First-principles data

Crystal & Symmetry & System & Method & Remark & Result \\
\hline
Co3Si & P6_3/mmc, hexagonal & Ag_Si, 1 of 6 replaced & SevenNet-l3i5 (machine-learned potential) & - & ΔE_sub 3.28 eV \\
AgCu9 & P4/m, tetragonal & (101) facet, 12.2-Å-thick slab & SevenNet-l3i5 (machine-learned potential) & - & surface formation energy 1.50 J/m² \\
TiV3 & Fm-3m, cubic & Vac_V^{×} (next to 4 Ti and 4 V), 32 atoms/cell & HSE03 & - & mean density of states in a window of roughly ±0.4 eV centred on E_F 1.219 states/eV per atom \\
SrCaRuCuO6 & R3, rhombohedral & - & SevenNet-l3i5 (machine-learned potential) & - & elastic stiffness coefficient c11 142.3 GPa; elastic stiffness coefficient c12 97.93 GPa; elastic stiffness coefficient c13 40.10 GPa; elastic stiffness coefficient c33 111.3 GPa; elastic stiffness coefficient c44 -1.37 GPa; highest Gamma-point phonon wavenumber of the calculated cell 584.9 cm-1 \\
CdZn2O3 & P2_1, monoclinic & - & DFT (PBEsol) & - & computed maximum bandgap in the neighbourhood of the Fermi energy 0.214 eV; computed E_gap (HOMO-LUMO) 0.214 eV \\
MnFe2Pd4Ni5 & P4mm & neutral Ni vacancy (next to 4 Fe and 8 Pd), 48-atom cell, from the pure elements & DFT (PBEsol) & - & E_form 1.48 eV \\
Ti2Pd3 & Cmcm, orthorhombic & - & HSE06 hybrid DFT & doubtful: it includes the strain energy of another functional's geometry & formation energy from the elements -0.73 eV per atom \\
SnMoSe4 & Cm & neutral Mo vacancy, 36-atom cell & HSE06 hybrid DFT & - & mean density of states in a window of roughly ±0.4 eV centred on E_F 0.202 states/eV per atom \\
HfIn2 & - & (010) slab, roughly 14 angstroms thick & optB86b-vdW & - & E_vac − E_F 4.07 eV \\
TaW4Mo3 & Pmmm, orthorhombic & - & HSE06 hybrid DFT & - & mean density of states in a window of roughly ±0.4 eV centred on E_F 0.338 states/eV per atom \\
Hf2PtS3Se3 & - & V_S^{×} (site 2 of 3) in a sheet, pure-element reservoirs, 27-atom supercell & r2SCAN+SOC & doubtful: it includes the strain energy of another functional's geometry & E_form 1.99 eV \\
Nb4VRu & P4/mmm, tetragonal & (101) facet, 9.0-Å-thick slab & BEEF-vdW & doubtful: it includes the strain energy of another functional's geometry & surface formation energy 2.67 J/m² \\